Simulation summary

Within HSE06 on r²SCAN geometries, an O atom (bonded to 1 Ga and 2 Zn; 3.50 Å from the defect) at an O vacancy holding one H (charge -1; as H on metal; the missing O was bonded to 1 Ga and 2 Zn; nearest metals Ga at 1.8 Å, Zn at 2.3 Å, Zn at 2.7 Å, In at 3.1 Å and Ga at 3.8 Å) in low-density a-InGaZnO4 (ρ = 4.75 g/cm³) (remark: such values missed their lab check; a learned potential made the glass; metals trap two of the electrons, and in HSE06 such forms are almost never as stable as charge +1) is found to have a NQCC C_Q for ¹⁷O of 4.89 MHz. Within r²SCAN+rVV10, GaMe3 adsorbed on α-cristobalite SiO2(101) with 4.9 single silanols per nm² (coverage 0.61 per nm², intact) is found to have a sum of the net atomic Bader charges over the adsorbate of 0.00 e and an adsorption-induced change in vacuum level, ΔE_vac of 0.01 eV.